First-principles data

[DFT-PBEsol] Cs₂UO₂Cl₄ (space group C2/m, #12), under biaxial strain of +2.25% in the (001) plane: lowest q = 0 optical phonon frequency ν_opt (minus sign if imaginary) = 32.70 cm-1, average ε_∞ = 2.931, long-wavelength refractive index n_∞ averaged over polarisation directions = 1.712 [experiment: unstrained Cs2UO2Cl4 (C2/m): refractive index 1.687 (at 589 nm, greatest principal value)]
[DFT-PBEsol] Rb2Pt3S4 (space group Fmmm), -1% biaxial strain in the (001) plane: lowest q = 0 optical phonon frequency ν_opt (minus sign if imaginary) = 52.51 cm-1, average ε_∞ = 6.434, long-wavelength refractive index n_∞ averaged over polarisation directions = 2.537
[SevenNet-l3i5 (machine-learned potential)] Ca₂TeF₂ (space group P3̄m1, #164): lowest q = 0 optical phonon frequency ν_opt (minus sign if imaginary) = 104.1 cm-1
[PET-OMat-S (machine-learned potential)] TiCoFe₄ (space group F4̄3m, #216): lowest q = 0 optical phonon frequency ν_opt (minus sign if imaginary) = 117.6 cm-1
[PET-MAD-S 1.6 (machine-learned potential)] MgPbSeTe (space group Pmm2, #25): lowest q = 0 optical phonon frequency ν_opt (minus sign if imaginary) = 52.76 cm-1
[DFT (r2SCAN)] cotunnite (PbCl₂): lowest q = 0 optical phonon frequency ν_opt (minus sign if imaginary) = 24.57 cm-1, average ε_∞ = 4.555, long-wavelength refractive index n_∞ averaged over polarisation directions = 2.134 [experiment: electronic permittivity 4.5 (square of refractive index), refractive index 2.217 (cotunnite, at 589 nm)]
[DFT-PBEsol] Mg₂NaAlTe₄ (space group I4̄2m, #121): lowest q = 0 optical phonon frequency ν_opt (minus sign if imaginary) = 38.92 cm-1
[SevenNet-l3i5+D3(BJ) (machine-learned potential)] NaScPb₂O₆ (space group R3, #146): lowest q = 0 optical phonon frequency ν_opt (minus sign if imaginary) = 114.2 cm-1
[MACE-MPA-0+D3(BJ) (machine-learned potential)] PbPtO₃ (space group Cmcm, #63): lowest q = 0 optical phonon frequency ν_opt (minus sign if imaginary) = 48.37 cm-1
[SevenNet-0 (machine-learned potential)] CoNi₅ (space group P6̄2m, #189): lowest q = 0 optical phonon frequency ν_opt (minus sign if imaginary) = 139.2 cm-1
[EAM (force field)] FePtCu₂ (space group I4̄m2, #119): lowest q = 0 optical phonon frequency ν_opt (minus sign if imaginary) = 146.1 cm-1
[rev-vdW-DF2] Zn2In2S2Se3 (space group P-3m1): lowest q = 0 optical phonon frequency ν_opt (minus sign if imaginary) = -84.09 cm-1